Q: What does HSE06-D3//r2SCAN+rVV10 give for hydroxylated α-Al₂O₃(0001) with 5.1 terminal OH and 5.1 bridging OH per nm², with HCl adsorbed (not dissociated, surface concentration 0.73E14 cm-2) (remark: not checked against measurements; at best metastable, as a reacted form is lower in r2SCAN+rVV10)?
A: The adsorption energy, defined as E(adsorbate/surface) − E(surface) − E(free adsorbate) is -0.23 eV.

Task: estimate the r2SCAN+rVV10 result for SiHMe3 adsorbed on fluorinated monoclinic HfO2(-111), with 18.3 F per nm² (not dissociated, surface concentration 0.76E14 cm-2) (remark: not checked against measurements; the surface is metastable, as it has a lower form; a bond of the surface opens).
Answer: adsorption energy, defined as E(adsorbate/surface) − E(surface) − E(free adsorbate) -0.84 eV

Q: What does r2SCAN+rVV10//rev-vdW-DF2 give for adsorbed MoO₂Cl₂ on tetragonal MoSi₂(112) (Si termination, 4.8 Cl/nm² preadsorbed) (slab area 1.24 × 10⁻¹⁴ cm² per cell) (remark: the same calculation in rev-vdW-DF2 missed its lab check on clean surfaces; the surface itself rearranges; the layer rearranges into a higher form than its reference, and a lower one may exist)?
A: The energy of adsorption (negative = exothermic) is -1.80 eV.

Q: What does ωB97M-V//r2SCAN+rVV10 give for atomic nitrogen adsorbate on unpassivated Cu₂O(111) (0.81 adsorbates per nm²) (remark: not checked against measurements; distant slab atoms move, so it may depend on the cell's size; the surface is metastable, as it has a lower form)?
A: The adsorption energy, defined as E(adsorbate/surface) − E(surface) − E(free adsorbate) is -1.31 eV and the adsorption energy with respect to 1/2 N₂(g) is 3.70 eV.

Q: What does r2SCAN+rVV10//rev-vdW-DF2 give for Si₂H₆ adsorbed on Si-precovered Ir(111) with 7.8 Si atoms per nm² (slab area 1.03 × 10⁻¹⁴ cm² per cell) (remark: the same calculation in rev-vdW-DF2 missed its lab check on clean surfaces)?
A: The energy of adsorption (negative = exothermic) is -0.36 eV.

Task: estimate the RPBE//rev-vdW-DF2 result for SiH₃N(CH₃)₂ on Ni-terminated δ-Ni₂Si(100), indexed with b < a < c (remark: the same calculation in rev-vdW-DF2 missed its lab check; some starts fell apart, so it may be short-lived).
Answer: energy of adsorption (negative = exothermic) -1.14 eV and E_f (vs. CH₄(g), NH₃(g), SiH₄(g), H₂(g)) 0.99 eV

Task: estimate the optB88-vdW//rev-vdW-DF2 result for CoF₂/Co(0001) (remark: the same calculation in rev-vdW-DF2 missed its lab check).
Answer: energy of adsorption (negative = exothermic) -2.76 eV and reaction energy of formation from solid cobalt, gaseous HF and gaseous H₂ -0.52 eV

Task: estimate the rev-vdW-DF2//r2SCAN+rVV10 result for AlMe3 adsorbed on AlN(0001), with three F for every four top Al atoms (not dissociated, surface concentration 1.00E14 cm-2) (remark: not checked against measurements; the slab has an unscreened polarization field; counts from the monomer, though the vapour can be largely dimers; a bond of the surface opens).
Answer: adsorption energy, defined as E(adsorbate/surface) − E(surface) − E(free adsorbate) -2.86 eV

Task: estimate the r2SCAN+rVV10 result for MoO₂Cl₂ adsorption complex on hydroxylated wz-ZnO(101̄0) (3.0 terminal OH/nm², 3.0 bridging OH/nm², 3.0 H₂O/nm²) (not dissociated, surface concentration 0.75E14 cm-2) (remark: not checked against measurements; at best metastable, as a reacted form is lower in r2SCAN+rVV10; a bond of the surface opens).
Answer: adsorption energy, defined as E(adsorbate/surface) − E(surface) − E(free adsorbate) -1.36 eV

Task: estimate the CCSD(T)-corrected RPA+rSE//r2SCAN+rVV10 result for α-cristobalite SiO₂(101) (4.9 single silanols per nm²) with adsorbed CH₄ (not dissociated, surface concentration 0.61E14 cm-2) (remark: this method missed its lab check).
Answer: adsorption energy, defined as E(adsorbate/surface) − E(surface) − E(free adsorbate) -0.14 eV

Task: estimate the rev-vdW-DF2 result for adsorbed Rh(CH₂CHCH₂)(CO)₂ on Al/Rh-terminated RhAl(110) (remark: this method missed its lab check).
Answer: energy of adsorption (negative = exothermic) -2.96 eV and E_f (vs. Rh(s), CH₄(g), H₂O(g), H₂(g)) 4.72 eV

Q: What does r2SCAN+rVV10 give for HF adsorbed on TiN(111) terminated by a complete F layer on the sites of the next N layer (not dissociated, surface concentration 1.08E14 cm-2) (remark: not checked against measurements; an idealized termination)?
A: The adsorption energy, defined as E(adsorbate/surface) − E(surface) − E(free adsorbate) is -0.16 eV.

Q: What does rev-vdW-DF2//r2SCAN+rVV10 give for atomic O adsorbed on a free monolayer of MoS2, with one top S in 16 missing (0.72 adsorbates per nm²) (remark: not checked against measurements)?
A: The adsorption energy, defined as E(adsorbate/surface) − E(surface) − E(free adsorbate) is -7.29 eV and the adsorption energy with respect to 1/2 O₂(g) is -4.21 eV.

Task: estimate the optB88-vdW//rev-vdW-DF2 result for Al(EtCp)Cl2 adsorbed on Al-terminated RuAl(100) (remark: the same calculation in rev-vdW-DF2 missed its lab check).
Answer: energy of adsorption (negative = exothermic) -2.61 eV and E_f (vs. Al(s), CH₄(g), HCl(g), H₂(g)) 1.87 eV

Q: What does optB88-vdW//rev-vdW-DF2 give for atomic F adsorbate/CoSi(100) (mixed Co/Si termination) (remark: the same calculation in rev-vdW-DF2 missed its lab check)?
A: The energy of adsorption (negative = exothermic) is -5.02 eV and the formation energy referenced to gas-phase HF and H₂ is -1.22 eV.

Q: What does r2SCAN+rVV10 give for AlCl₃ on pristine WC(0001) with an outermost W layer (not dissociated, surface concentration 1.14E14 cm-2) (remark: this method missed its lab check; counts from the monomer, though the vapour can be largely dimers; at best metastable, as a reacted form is lower in r2SCAN+rVV10)?
A: The adsorption energy, defined as E(adsorbate/surface) − E(surface) − E(free adsorbate) is -2.63 eV.

Q: What does rev-vdW-DF2//r2SCAN+rVV10 give for SiCl₄ on C-type (bixbyite) Y₂O₃(111) after fluorination to 3.1 bridging F per square nanometre (not dissociated, surface concentration 0.52E14 cm-2) (remark: not checked against measurements; at best metastable, as a reacted form is lower in r2SCAN+rVV10)?
A: The adsorption energy, defined as E(adsorbate/surface) − E(surface) − E(free adsorbate) is -1.36 eV.

Q: What does r2SCAN+rVV10 give for atomic H adsorbed on hydroxylated β-Ga2O3(010), with 5.8 terminal OH and 5.8 bridging OH per nm² (0.73 adsorbates per nm²) (remark: not checked against measurements; a self-trapped state could be lower; the gap nearly closes, so it's sensitive to the cell and method)?
A: The adsorption energy, defined as E(adsorbate/surface) − E(surface) − E(free adsorbate) is -1.40 eV and the adsorption energy with respect to 1/2 H₂(g) is 0.94 eV.

Q: What does rev-vdW-DF2 give for CH₃CH₂CH₂CH₃ on Si-terminated tetragonal WSi₂(112) (remark: this method missed its lab check)?
A: The energy of adsorption (negative = exothermic) is -0.40 eV and the formation energy referenced to gas-phase CH₄ and H₂ is 1.56 eV.

Q: What does ωB97M-V//r2SCAN+rVV10 give for O3 adsorbed on Si0.5Ge0.5(100)-(2×1), with one H on each dimer atom (coverage 0.82 per nm², intact) (remark: not checked against measurements; one random arrangement of the alloy; at best metastable, as a reacted form is lower in r2SCAN+rVV10; a bond of the surface opens)?
A: The adsorption energy, defined as E(adsorbate/surface) − E(surface) − E(free adsorbate) is -3.55 eV.

Q: What does RPBE-D3//r2SCAN+rVV10 give for SiMe3Cl adsorbed on 4H-SiC(0001), with one H on each top Si atom (not dissociated, surface concentration 1.02E14 cm-2) (remark: not checked against measurements)?
A: The adsorption energy, defined as E(adsorbate/surface) − E(surface) − E(free adsorbate) is -0.32 eV.

Task: estimate the rev-vdW-DF2 result for CH₂NH adsorbed on the (110) facet of Mo₅Si₃ with Si as the terminating layer (remark: this method missed its lab check).
Answer: energy of adsorption (negative = exothermic) -2.27 eV and formation energy E_f with respect to gaseous CH₄, NH₃ and H₂ 0.14 eV

Task: estimate the vdW-DF2 result for acetone adsorbed on Mo(110), with half a layer of O in threefold hollows (2×1) (coverage 0.89 per nm², intact) (remark: not checked against measurements).
Answer: adsorption energy, defined as E(adsorbate/surface) − E(surface) − E(free adsorbate) -0.91 eV

Q: What does RPBE-D3//r2SCAN+rVV10 give for N₂O on the Ge(100)-(2×1):Cl surface, one Cl on every dimer atom (not dissociated, surface concentration 0.78E14 cm-2) (remark: not checked against measurements)?
A: The adsorption energy, defined as E(adsorbate/surface) − E(surface) − E(free adsorbate) is -0.08 eV.

Task: estimate the RPBE-D3//r2SCAN+rVV10 result for CO on chlorinated r-TiO₂(110) with terminal and bridging Cl densities of 2.6 and 2.6 nm⁻² (not dissociated, surface concentration 0.87E14 cm-2) (remark: not checked against measurements; depends on the slab's thickness).
Answer: adsorption energy, defined as E(adsorbate/surface) − E(surface) − E(free adsorbate) -0.39 eV

Task: estimate the r2SCAN+rVV10//rev-vdW-DF2 result for EtCpH adsorbed on Al/Co-terminated CoAl(110) (EtCpH: 1-ethylcyclopentadiene) (remark: the same calculation in rev-vdW-DF2 missed its lab check; the slab's lower magnetic state isn't used).
Answer: energy of adsorption (negative = exothermic) -2.39 eV and formation energy referenced to gas-phase CH₄ and H₂ 5.63 eV

Task: estimate the r2SCAN+rVV10 result for Si(nPr)Cl3 adsorbed on bare Cu(111) (not dissociated, surface concentration 1.14E14 cm-2) (remark: this method missed its lab check; at best metastable, as a reacted form is lower in r2SCAN+rVV10).
Answer: adsorption energy, defined as E(adsorbate/surface) − E(surface) − E(free adsorbate) -0.75 eV

Task: estimate the rev-vdW-DF2 result for Si₃H₈(ads) on TiSi₂(111) (C54 phase, Si termination) with a precoverage of 8.8 Si/nm² (slab area 1.36 × 10⁻¹⁴ cm² per cell) (remark: this method missed its lab check on clean surfaces).
Answer: energy of adsorption (negative = exothermic) -0.51 eV

Q: What does optB88-vdW//rev-vdW-DF2 give for AlCl3 adsorbed on Rh(111) (remark: the same calculation in rev-vdW-DF2 missed its lab check; some starts fell apart, so it may be short-lived)?
A: The energy of adsorption (negative = exothermic) is -2.13 eV and the reaction energy of formation from solid aluminum, gaseous HCl and gaseous H₂ is -5.41 eV.

Task: estimate the ωB97M-V//r2SCAN+rVV10 result for SiMe3(NMe2) adsorbed on amorphous Si3N4 with 4.3 NH2 and 4.3 NH per nm² (not dissociated, surface concentration 0.86E14 cm-2) (remark: not checked against measurements; one small patch, and a learned potential made the glass; the surface is metastable, as it has a lower form).
Answer: adsorption energy, defined as E(adsorbate/surface) − E(surface) − E(free adsorbate) -0.78 eV

Task: estimate the optB88-vdW//rev-vdW-DF2 result for Mo((CH3)3CN)2(N(CH3)2)2 adsorbed on Si-terminated Mo3Si(110) (remark: the same calculation in rev-vdW-DF2 missed its lab check).
Answer: energy of adsorption (negative = exothermic) -3.19 eV and E_f (vs. Mo(s), CH₄(g), NH₃(g), H₂(g)) 6.94 eV

Task: estimate the optB88-vdW//rev-vdW-DF2 result for atomic F on W(110) (remark: the same calculation in rev-vdW-DF2 missed its lab check).
Answer: energy of adsorption (negative = exothermic) -5.06 eV and formation energy referenced to gas-phase HF and H₂ -1.27 eV